Calculated properties

crystal, symmetry, functional, density [g/cm3], nearest-neighbor distance averaged over all atoms [Å], cell length a [Å], unit-cell edge length b [Å], length of lattice vector c [Å], average nearest-neighbor distance at the 6-coordinate Ir site [Å]
TaIrO4, Cmmm, DFT (PBEsol), 10.84, 1.999, 6.510, 6.588, 3.124, 2.016